First-principles data

The point defect P_Te in Y5Te (space group P4/mmm) (1/4 substitution) was studied in r2SCAN meta-GGA, where its density of states within about 0.4 eV of the Fermi energy equals 1.310 states/eV per atom.
Within HSE12s, MoTiW2Te8 (space group P-6m2) is found to have a density of states within about 0.4 eV of the Fermi energy of 0.126 states/eV per atom.
A neutral Pt vacancy in ZrTa2Pt2Se10 (space group P-3m1) (45-atom cell) was studied in DFT-LDA, where its density of states within about 0.4 eV of the Fermi energy equals 0.381 states/eV per atom.
Within HSEsol, the point defect V_Nb^{0} (site 1 of 4) in MoNb7 (space group P4/mmm) (32-site supercell) is found to have a density of states within about 0.4 eV of the Fermi energy of 1.000 states/eV per atom.
Cu5Mo (space group R32) was studied in HSE06 hybrid DFT, where its density of states within about 0.4 eV of the Fermi energy equals 0.350 states/eV per atom, its electron spin polarization in an energy window around E_F equals 14.45 % and its maximum spin magnetic moment on a single atom equals 1.974 Bohr magnetons.
Within HSE06 hybrid DFT, the point defect V_Ta^{0} (site 5 of 7) in Nb3Ta13 (space group Amm2) (32-site supercell) (remark: doubtful) is found to have a density of states within about 0.4 eV of the Fermi energy of 0.960 states/eV per atom.
The point defect V_W^{0} (next to 6 Nb and 2 W) in W5Nb3 (space group Im-3m) (32-site supercell) was studied in r2SCAN+rVV10, where its density of states within about 0.4 eV of the Fermi energy equals 0.611 states/eV per atom.
Within DFT-LDA, RhZn7 (space group Fm-3m) is found to have a density of states within about 0.4 eV of the Fermi energy of 0.328 states/eV per atom.
The point defect Li_Zn in Al2ZnNi2 (space group P4/mbm) (12.5% Li doping) was studied in r2SCAN meta-GGA, where its density of states within about 0.4 eV of the Fermi energy equals 0.269 states/eV per atom.
Co3Ni5Cu2 (space group P3m1) was studied in optB86b-vdW, where its density of states within about 0.4 eV of the Fermi energy equals 1.111 states/eV per atom, its electron spin polarization in an energy window around E_F equals -65.05 % and its maximum spin magnetic moment on a single atom equals 1.664 Bohr magnetons.
Within DFT-LDA, Co3Ru3NbTa (space group P-4m2) is found to have a density of states within about 0.4 eV of the Fermi energy of 1.146 states/eV per atom.
The point defect Sc_La in Pd2LaMg2 (space group I4/mmm) (1/5 substitution) was studied in GGA-PBEsol, where its density of states within about 0.4 eV of the Fermi energy equals 0.530 states/eV per atom.